r²SCAN run on Mg₆PtGa₂ (P6̄2m, no. 189), point defect Cu_Pt, with 16.7% copper finished: lattice constant a = 7.752 Å, lattice constant c = 3.295 Å, mean distance from the doped site to its 9 nearest neighbours = 2.764 Å, change in volume per atom = -0.637 %
r²SCAN run on Mg3Pd12Ga (P4/mmm) finished: lattice constant a = 3.936 Å, lattice constant c = 15.55 Å
rVV10 run on 4H-SnS₂, point defect Ca_Sn, 1-in-8 replacement finished: lattice constant a = 3.795 Å, lattice constant c = 11.27 Å, mean distance from the doped site to its 6 nearest neighbours = 2.747 Å, change in volume per atom = -0.999 %
r²SCAN run on pyrite-type PdN₂ (Pa3̄, no. 205), point defect Ca_Pd, 1-in-8 replacement finished: lattice constant a = 5.098 Å, mean distance from the doped site to its 6 nearest neighbours = 2.389 Å, change in volume per atom = 4.415 %
GGA-PBEsol run on VFePt2 (Pmmn) (remark: doubtful) finished: lattice constant a = 4.297 Å, lattice constant b = 5.338 Å, lattice constant c = 4.689 Å, density = 15.35 g/cm³, mean distance to the nearest neighbour = 2.625 Å, shortest distance between two atoms = 2.622 Å
r²SCAN run on MgRu₆As₄ (P6̄m2, no. 187), point defect Au_Ru (4-fold site), 1-in-18 replacement finished: lattice constant a = 7.239 Å, lattice constant c = 3.693 Å, mean distance from the doped site to its 4 nearest neighbours = 2.608 Å, change in volume per atom = 1.165 %
r²SCAN run on Zr₅ZnSb₃ (P6₃/mcm, no. 193) finished: lattice constant a = 8.630 Å, lattice constant c = 5.859 Å; vs expt.: a = 8.607, c = 5.836 Å (Mn5Si3 type, Zn-filled)
r²SCAN run on MgAgSe₂O₆ (C2/m, no. 12) finished: lattice constant a = 8.337 Å, lattice constant b = 5.443 Å, lattice constant c = 6.480 Å
r²SCAN run on AgAlTe2 (I-42d), Ru substituting for Ag, 25% Ru finished: lattice constant a = 6.375 Å, lattice constant c = 11.78 Å, mean distance from the doped site to its 4 nearest neighbours = 2.588 Å, change in volume per atom = -2.661 %
r²SCAN run on Cu2ZnSnS4 (I-42m), Ta substituting for Cu, 1 in 8 finished: lattice constant a = 5.475 Å, lattice constant c = 11.02 Å, mean distance from the doped site to its 4 nearest neighbours = 2.326 Å, change in volume per atom = 4.192 %
r²SCAN run on Hg7STe6 (I-4m2) finished: lattice constant a = 4.608 Å, lattice constant c = 44.91 Å
r²SCAN run on W2B (I4/mcm), Sr substituting for W, 1 in 16 finished: lattice constant a = 5.609 Å, lattice constant c = 4.837 Å, mean distance from the doped site to its 15 nearest neighbours = 2.873 Å, change in volume per atom = 3.397 %
GGA-PBEsol run on CaZnSn (Cmc2₁, no. 36) finished: lattice constant a = 4.623 Å, lattice constant b = 7.998 Å, lattice constant c = 7.421 Å, density = 5.427 g/cm³, mean distance to the nearest neighbour = 2.838 Å, mean distance from Ca to its 14 nearest neighbours = 3.326 Å
r²SCAN run on 3R-CuAlO₂, point defect Zn_Al, 1-in-7 replacement finished: lattice constant a = 2.878 Å, lattice constant c = 16.89 Å, mean distance from the doped site to its 6 nearest neighbours = 2.059 Å, change in volume per atom = 2.032 %
GGA-PBEsol run on AgC₂O₂ (P2₁/c, no. 14), point defect P_C (site 2 of 2), with 12.5% phosphorus finished: lattice constant a = 3.340 Å, lattice constant b = 8.201 Å, lattice constant c = 9.975 Å, mean distance from the doped site to its nearest neighbour = 1.618 Å, change in volume per atom = 3.283 %
r²SCAN run on CuIn (P6₃/mmc, no. 194), point defect Cd_In, 1-in-12 replacement finished: lattice constant a = 7.769 Å, lattice constant c = 4.236 Å, mean distance from the doped site to its 6 nearest neighbours = 2.766 Å, change in volume per atom = -0.449 %
r²SCAN run on SrAgAl₆ (P4/mmm, no. 123) finished: lattice constant a = 4.434 Å, lattice constant c = 8.430 Å, density = 3.580 g/cm³, mean distance to the nearest neighbour = 2.722 Å, mean distance from Al to its 5 nearest neighbours = 2.683 Å
GGA-PBEsol run on Fe2RhAu (P4/mmm) finished: lattice constant a = 3.811 Å, lattice constant c = 3.722 Å
r2SCAN+rVV10 run on Mo₃ReS₄Se₄ (Imm2, no. 44) finished: lattice constant a = 3.222 Å, lattice constant b = 25.53 Å, lattice constant c = 5.631 Å
HSE run on KLi2Sb (Pmmn) finished: lattice constant a = 4.754 Å, lattice constant b = 7.093 Å, lattice constant c = 6.528 Å, density = 2.636 g/cm³, mean distance to the nearest neighbour = 2.961 Å, shortest distance between two atoms = 2.778 Å
r²SCAN run on HfPd2Cu (Pmmn), Ti substituting for Hf, 1 in 8 finished: lattice constant a = 4.555 Å, lattice constant b = 5.545 Å, lattice constant c = 4.802 Å, mean distance from the doped site to its 12 nearest neighbours = 2.749 Å, change in volume per atom = -0.916 %
r²SCAN run on Ta₄InSnC₂ (Amm2, no. 38) finished: lattice constant a = 14.10 Å, lattice constant b = 3.195 Å, lattice constant c = 5.533 Å, density = 13.07 g/cm³, mean distance to the nearest neighbour = 2.386 Å, mean distance from Sn to its 12 nearest neighbours = 3.079 Å
r²SCAN run on CdZn₃O₄ (P4̄3m, no. 215), point defect F_O, 1-in-16 replacement finished: lattice constant a = 4.716 Å, mean distance from the doped site to its 4 nearest neighbours = 2.231 Å, change in volume per atom = 1.585 %
r²SCAN run on In5GaP4As2 (P-4m2), S substituting for P (next to 4 In), 1 in 8 finished: lattice constant a = 4.191 Å, lattice constant c = 17.75 Å, mean distance from the doped site to its 4 nearest neighbours = 2.639 Å, change in volume per atom = 1.278 %
HSE run on Ca₆Si₂O (P2₁/c, no. 14), point defect Mg_Ca (site 1 of 3), 1-in-24 replacement finished: lattice constant a = 6.774 Å, lattice constant b = 6.921 Å, lattice constant c = 11.72 Å, mean distance from the doped site to its nearest neighbour = 2.762 Å, change in volume per atom = -0.674 %
r²SCAN run on RuPt₅Pd₄ (P4/mmm, no. 123) finished: lattice constant a = 2.754 Å, lattice constant c = 19.67 Å, density = 16.72 g/cm³, mean distance to the nearest neighbour = 2.735 Å, shortest distance between two atoms = 2.690 Å
r²SCAN run on Rb₂NaMnF₆ (I4/mmm, no. 139), point defect Ni_Mn, 1-in-4 replacement finished: lattice constant a = 5.914 Å, lattice constant c = 8.519 Å, mean distance from the doped site to its 4 nearest neighbours = 1.995 Å, change in volume per atom = -0.793 %
r²SCAN run on Ir2Cu3Al3 (P3m1) finished: lattice constant a = 4.164 Å, lattice constant c = 7.625 Å
r²SCAN run on TiAgAl₂ (P4/mmm, no. 123) finished: lattice constant a = 2.884 Å, lattice constant c = 7.748 Å
r²SCAN run on Pt₂Cu₃ (P4/mmm, no. 123) finished: lattice constant a = 2.763 Å, lattice constant c = 17.10 Å
r²SCAN run on cubic inverse perovskite Ca₃GeO, point defect As_O, 1-in-7 replacement finished: lattice constant a = 4.818 Å, mean distance from the doped site to its 6 nearest neighbours = 2.613 Å, change in volume per atom = 6.686 %
HSE run on ZrGe₂N₄ (Cc, no. 9), point defect In_Zr, with 25% indium finished: lattice constant a = 6.489 Å, lattice constant b = 9.971 Å, lattice constant c = 5.893 Å, mean distance from the doped site to its 6 nearest neighbours = 2.298 Å, change in volume per atom = 1.444 %